Formula, System, Method, Remark, Result
silicon–hydrogen bond cleavage by the HF2⁻ ion in water for silicon modeled as a SiH(SiH3)F-H cluster, "3 additional explicit water molecules, 1 M etchant, associative mechanism", LC-ωPBE-D3(BJ)/SMD//B3LYP-D4, this method missed its lab check; the change with temperature is unreliable, log10(k_Eyring/s⁻¹) per bond at 80 °C with 1 mol/L etchant 3.1
"OH⁻ attack on the Si-O bond of the SiF3-OAl(OH)3⁻ cluster, a model of Al silicate, in water", "3 additional explicit water molecules, 1 M etchant, associative mechanism", LC-ωPBE-D3(BJ)/SMD//B3LYP-D4, "this method missed its lab check; the change with temperature is unreliable; continuum solvation is poor at so high a charge; the metal has fewer neighbors than in many solids, so may react far more easily than its film; the metal may hold too few waters; forms with a further bridge, which can be much lower, were left out", log10(k_Eyring/s⁻¹) per bond at 80 °C with 1 mol/L etchant 2.3
aqueous oxidation of the Si-Si bond of SiH3-SiH3 (a cluster model of silicon) by H2O2 with H3O⁺, "3 extra explicit H2O, preassociated etchant at 1 mol/L, concerted oxidation", r2SCAN-D4/SMD//B3LYP-D4, this method missed its lab check; the change with temperature is unreliable; another saddle is lower in this method, log10 of the Eyring rate constant per bond (s⁻¹) at 80 °C and 1 M preassociated etchant -3.1
the aqueous cleavage of the Si-O bond of SiF3-OSiH3 (a cluster model of SiO2) by HF, "4 further explicit waters, etchant at 1 mol/L, associative path", ωB97M-V/C-PCM//B3LYP-D4, this method missed its lab check; the change with temperature is unreliable, log10(k_Eyring/s⁻¹) per bond at 80 °C with 1 mol/L etchant 6.2
hydrolytic Si–N scission by the acid H3O⁺(aq) in a Si(OH)3-NHSiH3 cluster representing silicon nitride, "4 additional explicit water molecules, 1 M etchant, associative mechanism", LC-ωPBE-D3(BJ)/SMD//B3LYP-D4, this method missed its lab check; the change with temperature is unreliable; ωB97M-V's Si-N barriers are far below those from measured etch rates, log10(k_Eyring/s⁻¹) per bond at 80 °C with 1 mol/L etchant 5.9; log10(k_Eyring/s⁻¹) per bond at 160 °C with 1 mol/L etchant 5.3
the aqueous oxidation of the Si-H bond of SiH(SiH3)(OH)-H (a cluster model of silicon) by H2O2, "3 further explicit waters, etchant at 1 mol/L, multistep oxidation", PBE0-D3(BJ)/SMD//B3LYP-D4, this method missed its lab check; the change with temperature is unreliable, log10(k_Eyring/s⁻¹) per bond at 80 °C with 1 mol/L etchant -3.8
the aqueous cleavage of the Hf-O bond of Hf(OH)3-OY(OH)2(H2O) (a cluster model of doped or mixed HfO2) by HCl, "3 further explicit waters, etchant at 1 mol/L, its parts already together, a path on which the metal first binds the new group", PBE0-D3(BJ)/SMD//B3LYP-D4, "this method missed its lab check; the metal has fewer neighbors than in many solids, so may react far more easily than its film; the metal may hold too few waters; ωB97M-V's barriers on metals are below measured ones; forms with a further bridge, which can be much lower, were left out", log10 of the Eyring rate constant per bond (s⁻¹) at 25 °C and 1 M preassociated etchant 2.9
combined attack of HF and H3O⁺ on a SiH(GeH3)2-OH cluster representing SiGe with Si–O bond rupture in aqueous medium, "3 extra explicit H2O, [preassociated etchant] = 1 M, associative mechanism", LC-ωPBE-D3(BJ)/SMD//B3LYP-D4, this method missed its lab check; the change with temperature is unreliable, log10 of the Eyring rate constant per bond (s⁻¹) at 80 °C and 1 M preassociated etchant 4.9